compound; symmetry; system; method; remark; calculated bandgap [eV]; expt.
monoclinic CaZn₂Ge₂; #12; -; HSE12s; -; 0.0; -
rhombohedral NiCu₂In₄; #166; constrained to the NiAu₂In₄ lattice; HSE06; -; 0.0; -
tetragonal Cs₂Na₂SeTe; #99; -; HSE06; -; 2.8; -
tetragonal Hf₃Si₂; #127; (110) biaxial strain, ε = -3%; HSE06; -; 0.0; -
orthorhombic FeCoNiPt; #47; -; r2SCAN; -; 0.0; -
Rb2PdO2; Cmc21; on the lattice of K2PdO2; r2SCAN0; -; 4.4; -
Pb3SnS4; Amm2; +0.8% biaxial strain in the (001) plane; HSE06; -; 1.5; -
tetragonal RhSn₂; #140; (001) biaxial strain, ε = +1%; r2SCAN; -; 0.0; unstrained RhSn2 (C16, I4/mcm): band gap 0 eV (a metal, no gap)
triclinic H₂GaBr₅; #1; -; DD-r2SCANH; -; 6.3; -
BeZn3S2Se2; Cmm2; +1% biaxial strain in the (001) plane, other dimensions held; PBEsol; -; 2.0; -
trigonal TaMoSe₂Te₂; #156; -; LDA; -; 0.0; -
orthorhombic ScIn₂GaN₄; #25; -; DSH; -; 1.4; -
monoclinic Tl₂HSBr; #11; -; HSE06; -; 2.5; -
CuGa4AlTe8; P-42m; -; HSEsol; -; 0.9; -
CaYRh2; Fm-3m; -; HSE06; -; 0.0; -
trigonal Hf₂CN₄; #164; -2% uniaxial deformation along [0001]; SCAN; -; 2.8; -
monoclinic CsMgAuSe₂; #13; -; r2SCAN; -; 2.6; -
orthorhombic La₂GaTe; #63; -; r2SCAN+D4; -; 0.0; -
cubic Ba₂RuAlO₆; #225; +1.5% [110]/[001] shear strain; r2SCAN+D3(BJ)-ATM; not the ground state; 0.6; -
monoclinic Cs₃RbAu₂P₂; #6; -; DD-r2SCANH; -; 1.7; -
hexagonal In₂GaAlO₆; #187; (0001) biaxial strain, ε = +0.8%; r2SCAN; -; 2.4; -
Y2AgAuTe; P-6m2; at 1.5 GPa; HISS; -; 0.0; -
tetragonal LaSi₂NbO₈; #119; -; HSE06; -; 3.8; -
trigonal In₂Al₂P₃As; #156; constrained to the Ga₂Al₂P₃As lattice; HSE06; -; 1.6; -
triclinic SrCaCl₂Br₂; #2; -; optB88-vdW; -; 4.8; -
trigonal InAlPAs; #156; 3 GPa; DD-r2SCANH; -; 2.3; -
tetragonal Hf₆ZrTiPd₄; #107; -; HSE06; -; 0.0; -
trigonal Rh₂Ga₂Ge; #164; constrained to the Co₂Ga₂Ge lattice; TM; -; 0.0; -
TiIr; Pm-3m; -; PBEsol+DMFT; -; 0.0; TiIr (phase not stated): band gap 0 eV (a metal, no gap)
triclinic Zn₂SnSiBiAs₃; #1; -; HISS+SOC; -; 0.8; -
TeS2; C2; at 2 GPa; HLE17; -; 1.3; -
tetragonal Ba₂Sr₂As₂O; #139; constrained to the Ba₂Ca₂As₂O lattice; HSE06; -; 0.9; -